1. Rh2Ru4Ta4TiCsSb6 (P-3m1): optB86b-vdW volume per atom 21.6 Å³/atom
2. Sc4K3Te8 (P6_3/mmc): r²SCAN+rVV10 bulk elastic modulus 30 GPa
3. TiVTe4 (P2/m): r²SCAN+D4 shear modulus G 17 GPa, Young's modulus E 44 GPa
4. VLuO3 perovskite: r2SCAN meta-GGA volume per atom 10.9 Å³/atom
5. Rb3Hg2F7 (Cmcm): r²SCAN+rVV10 volume per atom 19.1 Å³/atom
6. Sn6InBiTe8 (Immm): r2SCAN meta-GGA magnetization M 0.00 μ_B/atom
7. ordered In0.5Ga0.5N (P-4m2), temperature: 300, doping: 20: r²SCAN with spin-orbit coupling peak thermoelectric power factor (PF) for electrons at 300 K with a constant relaxation time of 10 fs 0.9 μW/(cm K²), maximum n-type power factor along the best axis at 300 K (τ = 10 fs) 1.3 μW/(cm K²), hole conductivity effective mass m*_c (p = 10²⁰ cm⁻³, T = 300 K) 1.04 mₑ, power factor S²σ at optimal hole doping at 300 K for a relaxation time of 10 fs 4.9 μW/(cm K²), doping-optimized p-type power factor along the most favorable axis at 300 K for a 10 fs scattering time 7.3 μW/(cm K²)
8. ZnKP (P6_3/mmc): HSE06 hybrid DFT computed minimum direct band gap 1.76 eV
9. Zn8Cd7GdAsTe7Se8 (Cm): r²SCAN+rVV10 shear modulus G 16 GPa, Young's modulus E 43 GPa
10. Ta2Ce2C3(001) (C2/m): RPBE RPBE adsorption energy of O -2.13 eV
11. Al2GaCoO6 (Pc), F interstitial: the study of a defect (r²SCAN, against HSE06's band edges) defect formation enthalpy at mid-gap E_F under the growth conditions most favourable to the defect 4.63 eV, mid-gap formation enthalpy ΔH_f of the F interstitial (Δμ_F = 0 relative to the element) 1.84 eV
12. Zn2Co6CN (P4/mmm): r2SCAN meta-GGA volumetric mass density 8.22 g/cm3, decomposition energy ΔE_d (compound minus competing phases) 78 meV/atom, cohesive energy E_c 4.34 eV atom⁻¹, N(E_F) 0.51 per eV per atom
13. cubic antiperovskite Mg3SbN, elements: metals: r2SCAN meta-GGA minimum swap energy ΔE_swap over pairs of unlike atoms 6.62 eV
14. Co4Fe7V (Immm): r2SCAN meta-GGA magnetization M 2.06 μ_B/atom
15. Sc2Ru4SnTe (P4/mmm), (112) surface: r2SCAN meta-GGA vacuum work function 4.02 eV
16. Sn2Ag2Ca3P4 (P-3m1), neutral Ag vacancy: r²SCAN+rVV10 change in total supercell magnetisation on introducing a vacancy 0.00 μ_B
17. BiCu2SbS4 (Pmn21): r²SCAN+rVV10 bulk elastic modulus 59 GPa
18. YPt2Sn (P63/mmc), (20-23) surface: r2SCAN meta-GGA E_surf 1.36 J m-2
19. KSn2I4Br (I4/mcm): r2SCAN meta-GGA volume per atom 37.8 Å³/atom
20. In7Mg3Te8 (R-3m): r²SCAN+rVV10 volumetric mass density 5.67 g/cm3, decomposition energy ΔE_d (compound minus competing phases) 90 meV/atom, cohesive energy E_c 2.94 eV atom⁻¹, N(E_F) 0.27 per eV per atom
21. Dy2O3 (Pnma): TASK (remark: 4f levels left out) computed E_gap 4.11 eV; vs measured: Dy2O3 (Ia-3): band gap = 4.9 eV
22. ZnSiTeO6 (P312): r2SCAN meta-GGA enthalpy of formation -1.78 eV atom⁻¹
23. V2Gd2O2Se3(11-20) (P3m1): r2SCAN meta-GGA E_surf 1.14 J m-2
24. ordered Zr0.25Ti0.75O2 (C222): r2SCAN meta-GGA bulk elastic modulus 192 GPa